DFT results

1. Co1 Fe1 Mn14 (P4/mmm), Cr_Mn (site 1 of 5), substituted fraction x = 1/28: GGA-PBEsol (remark: doubtful) electronic density of states near the Fermi level (within about 0.4 eV) 1.302 states/eV per atom, degree of spin polarisation around E_F -4.92 %, total spin moment per cell 0.145 Bohr magnetons, largest atomic spin magnetic moment 1.349 Bohr magnetons
2. Zr6NbC7 (R-3m), neutral Zr vacancy (site 2 of 3), 42-atom cell: r²SCAN+SOC (remark: doubtful: the cell's symmetry or starting geometry may have kept it from a lower structure) electronic density of states near the Fermi level (within about 0.4 eV) 0.205 states/eV per atom
3. In3 Ir1 La3 Sn2 (P-62m): HSE electronic density of states near the Fermi level (within about 0.4 eV) 0.262 states/eV per atom, Hill shear modulus 48.80 GPa, Young's modulus (Voigt–Reuss–Hill average) 119.2 GPa, elastic stiffness coefficient c11 121.0 GPa, elastic stiffness coefficient c12 38.74 GPa, elastic stiffness coefficient c13 47.34 GPa
4. Au1 La4 Pt3 (Pmm2), neutral Pt_La (next to 7 Pt), 32-atom host supercell: BEEF-vdW electronic density of states near the Fermi level (within about 0.4 eV) 0.736 states/eV per atom
5. Ba1 Bi2 Mn2 (I4/mmm), Sb_Bi, substituted fraction x = 1/10: r²SCAN (remark: not the ground state) electronic density of states near the Fermi level (within about 0.4 eV) 0.539 states/eV per atom, degree of spin polarisation around E_F -44.11 %, total spin moment per cell 47.12 Bohr magnetons, largest atomic spin magnetic moment 4.516 Bohr magnetons
6. Ag4 Al5 Ni1 (Pm): HSE electronic density of states near the Fermi level (within about 0.4 eV) 0.207 states/eV per atom
7. Pt6 Rh1 Ru1 (P4/mmm), neutral Pt_Ru, 32-atom host supercell: r²SCAN+SOC electronic density of states near the Fermi level (within about 0.4 eV) 1.363 states/eV per atom
8. T′-La2CuO4 (I4/mmm), Se substituting for O (4-fold site), 1 in 20: r²SCAN electronic density of states near the Fermi level (within about 0.4 eV) 0.279 states/eV per atom
9. Mo4 S10 Ta1 (Cm): r²SCAN+SOC electronic density of states near the Fermi level (within about 0.4 eV) 0.205 states/eV per atom
10. V3WAl2C2 (P3m1): TM electronic density of states near the Fermi level (within about 0.4 eV) 0.564 states/eV per atom
11. Al2 Co2 Ni3 (C2/m), neutral O_i, 28-atom host supercell: BEEF-vdW electronic density of states near the Fermi level (within about 0.4 eV) 0.840 states/eV per atom, degree of spin polarisation around E_F -39.93 %, total spin moment per cell 11.85 Bohr magnetons, largest atomic spin magnetic moment 1.443 Bohr magnetons
12. Al5 La3 Ni1 (P-62m): r²SCAN electronic density of states near the Fermi level (within about 0.4 eV) 0.614 states/eV per atom
13. Mg2 Pd1 (I4_1/amd), neutral Va_Pd, 48-atom host supercell: HSE electronic density of states near the Fermi level (within about 0.4 eV) 0.340 states/eV per atom
14. Fe1 Sb3 Se2 Te2 Y8 (C2/m): SG4 electronic density of states near the Fermi level (within about 0.4 eV) 0.544 states/eV per atom
15. Al5 As3 B1 N3 (P3m1), neutral Va_Al (site 5 of 5), 48-atom host supercell: GGA-PBEsol electronic density of states near the Fermi level (within about 0.4 eV) 0.101 states/eV per atom
16. Cr1 Fe1 Ta2 (Pm-3m): GGA-PBEsol electronic density of states near the Fermi level (within about 0.4 eV) 0.720 states/eV per atom, degree of spin polarisation around E_F 8.75 %, largest atomic spin magnetic moment 0.502 Bohr magnetons